First-principles data

| Formula | Symmetry | System | Theory | Remark | Result |
|---|---|---|---|---|---|
| Cs2Na3LiAs2 | Pm | K substituting for Na (next to 3 As, 1 Li and 2 Na), 1 in 12 | r2SCAN+rVV10 | - | ΔE_sub 0.16 eV |
| RbScTe2 | R-3m | - | DFT-HSE06 | - | average volume per atom 34.2 Å³/atom |
| PdK₂Te₂(100) slab | Immm | 8.0 Å film | DFT-r2SCAN | - | surface energy per unit area 0.62 J m⁻² |
| Y3AlN | Pm-3m | - | MS1 | - | density of states N(E) averaged over approximately E_F ± 0.4 eV 0.383 states/eV per atom |
| AgPd₆Fe₂ | - | (001) film, about 8 Å thick (on the ordered crystal's own axes) | PBEsol+DMFT | - | maximum long-time d-shell magnetic moment in the paramagnetic phase 3.098 Bohr magnetons; max. instantaneous d moment 3.171 Bohr magnetons |
| In₃Au₄Sb | Pmm2 | substitutional Hg impurity at the Au site (next to 2 Au, 3 In and 4 Sb), 6.25% Hg | DFT-PBEsol | - | density of states N(E) averaged over approximately E_F ± 0.4 eV 0.333 states/eV per atom |
| Cs2Cu3HfF12 | R-3m | neutral Cu interstitial, 36-atom cell | HSE12s | not the ground state | theoretical occupied-unoccupied gap 0.000 eV; net spin magnetization integrated over the cell 5 Bohr magnetons; largest local spin magnetic moment μ_spin 0.879 Bohr magnetons |
| PtRhLa₂P₂(11-20) slab | P-6m2 | 6.2 Å film | DFT-r2SCAN | - | electron work function 3.50 eV |